## (010)-oriented orthorhombic NiPt3Co4 surface in Immm, 9.3 Å film
hybrid DFT (HSE06) results
remark: doubtful: the cells may be in different spin or electronic states, so their differences needn't come from the stated change
electronic density of states near the Fermi level (within about 0.2 eV): 0.262 states/eV per atom
spin polarization near the Fermi level: -2.54 %
max. atomic spin moment ms: 2.388 μ_B

## TaNbWMo, (110) film, about 9 Å thick
WC results
electronic density of states near the Fermi level (within about 0.2 eV): 0.878 states/eV per atom

## (11-20)-oriented rhombohedral NiCo3Ir surface in R3m, 3.8 Å film
BEEF-vdW results
electronic density of states near the Fermi level (within about 0.2 eV): 1.413 states/eV per atom
spin polarization near the Fermi level: -49.67 %
max. atomic spin moment ms: 1.912 μ_B

## (11-20)-oriented rhombohedral AlAg3 surface in R-3m, 4.3 Å film
DFT (LDA) results
electronic density of states near the Fermi level (within about 0.2 eV): 0.446 states/eV per atom

## (110)-oriented orthorhombic NiSbAs surface in Pmn21, 8.9 Å film
DFT (PBEsol) results
electronic density of states near the Fermi level (within about 0.2 eV): 0.228 states/eV per atom

## BaIr in P63/mmc
WC results
electronic density of states near the Fermi level (within about 0.2 eV): 0.385 states/eV per atom
⟨vF⟩: 6.944 10⁵ m/s

## MnFe2Ni3 in P4/nmm, (100) surface, 10.4 Å film
DFT (PBEsol) results
electronic density of states near the Fermi level (within about 0.2 eV): 1.244 states/eV per atom
spin polarization near the Fermi level: -13.72 %
max. atomic spin moment ms: 3.798 μ_B

## (110)-oriented tetragonal Al3Co2Nb surface in P4/mmm, 6.0 Å film
DFT (r2SCAN) results
electronic density of states near the Fermi level (within about 0.2 eV): 0.863 states/eV per atom